Calculations on Ni3S2 [R32] with WC yield a density of states within about 0.2 eV of the Fermi energy of 0.399 states/eV per atom.
Calculations on a (110) film of CaP3 (about 11 Å thick, with Sb for the outermost P) with rMS-RPBEl yield a density of states within about 0.2 eV of the Fermi energy of 0.472 states/eV per atom.
With vdW-DF-cx, we obtain for RuSrGe3(100) [I4mm] (8.9 Å thick film) a density of states within about 0.2 eV of the Fermi energy of 0.653 states/eV per atom.
Calculations on a thin film exposing the (110) face of SnAs (approximately 12 Å thick, with Si on the outermost Sn sites) with DFT (r2SCAN) (remark: doubtful) yield a density of states within about 0.2 eV of the Fermi energy of 0.350 states/eV per atom.
With SOGGA, we obtain for Pd3MgP(010) [P2_1/m] (7.8 Å thick film) a density of states within about 0.2 eV of the Fermi energy of 0.544 states/eV per atom.
Calculations on Zn5Cu4Ag(110) [P4/mmm] (8.1 Å thick film) with hybrid DFT (HSE06) (remark: doubtful) yield a density of states within about 0.2 eV of the Fermi energy of 0.226 states/eV per atom.
With hybrid DFT (HSE06), we obtain for GaAg2SrS4(100) [I-42m] (13.5 Å thick film) (remark: doubtful: the cells may differ in a second way, such as a distortion that only some of them made, so their differences needn't come from the stated change) a density of states within about 0.2 eV of the Fermi energy of 0.322 states/eV per atom.
With DFT-PBEsol, we obtain for a (100) film of SrMgAg (about 8 Å thick (on the ordered crystal's own axes), with Cu for the outermost Ag) (remark: doubtful) a density of states within about 0.2 eV of the Fermi energy of 0.579 states/eV per atom.
Calculations on GaCoRuZr(110) [F-43m] (8.6 Å thick film) with DFT-PBEsol yield a density of states within about 0.2 eV of the Fermi energy of 0.583 states/eV per atom.
Calculations on Rh4MoZr5 [P4/mmm] with DFT-PBEsol yield a density of states within about 0.2 eV of the Fermi energy of 0.797 states/eV per atom, an isotropic shear modulus μ (Hill approximation) of 45.87 GPa, a Young's modulus (Voigt–Reuss–Hill average) of 126.7 GPa, a c11 of 233.1 GPa, a c12 of 171.6 GPa and a c13 of 130.7 GPa.
With DFT-PBEsol, we obtain for Ni2Co3Fe2(11-20) [R3m] (4.9 Å thick film) a density of states within about 0.2 eV of the Fermi energy of 1.194 states/eV per atom, a degree of spin polarisation around E_F of -65.67 % and a largest atomic spin magnetic moment of 2.955 μ_B.
Calculations on Ni2HfTe3(110) [C2/m] (11.2 Å thick film) with HSE12 yield a density of states within about 0.2 eV of the Fermi energy of 0.194 states/eV per atom.
Calculations on a (001) film of Ni3GeSi2 (about 8 Å thick ({101} on the underlying tetragonal axes)) with DFT (LDA) yield a density of states within about 0.2 eV of the Fermi energy of 0.471 states/eV per atom.
Calculations on YB4(101) [P4/mbm] (6.9 Å thick film) with optB88-vdW yield a density of states within about 0.2 eV of the Fermi energy of 0.183 states/eV per atom.
Calculations on MnTiBa2Se6(10-10) [P-3m1] (6.0 Å thick film) with DFT-PBEsol (remark: not the ground state) yield a density of states within about 0.2 eV of the Fermi energy of 0.295 states/eV per atom, a degree of spin polarisation around E_F of 1.92 % and a largest atomic spin magnetic moment of 2.672 μ_B.
Calculations on the (100) surface of MnFe3 [I4/mmm] (3.4 Å film) with DFT (r2SCAN) yield a density of states within about 0.2 eV of the Fermi energy of 0.737 states/eV per atom, a degree of spin polarisation around E_F of -60.43 % and a largest atomic spin magnetic moment of 3.915 μ_B.
With DFT-PBEsol, we obtain for InAuZr(10-10) [P-62m] (18.7 Å thick film) a density of states within about 0.2 eV of the Fermi energy of 0.704 states/eV per atom.
Calculations on Pd2V2C [R-3m] with DFT (r2SCAN) yield a density of states within about 0.2 eV of the Fermi energy of 0.975 states/eV per atom.
With hybrid DFT (HSE06), we obtain for Cr(311) [Im-3m] (11.5 Å thick film) a density of states within about 0.2 eV of the Fermi energy of 0.430 states/eV per atom.
With DFT-PBEsol, we obtain for GdPtSi [I41md] a density of states within about 0.2 eV of the Fermi energy of 0.644 states/eV per atom, a degree of spin polarisation around E_F of -0.51 % and a largest atomic spin magnetic moment of 7.011 μ_B.
Calculations on In3Pt2Ca3(10-10) [P-62m] (12.7 Å thick film) with hybrid DFT (HSE06) (remark: doubtful) yield a density of states within about 0.2 eV of the Fermi energy of 0.436 states/eV per atom.
Calculations on GaBa [P6_3/mmc] with LDA+SOC yield a density of states within about 0.2 eV of the Fermi energy of 1.062 states/eV per atom.
With DFT-PBEsol, we obtain for RhIrBaSi2(100) [I-4m2] (4.1 Å thick film) a density of states within about 0.2 eV of the Fermi energy of 0.475 states/eV per atom.
With optPBE-vdW, we obtain for Ir5Ti [Cmmm] a density of states within about 0.2 eV of the Fermi energy of 0.831 states/eV per atom.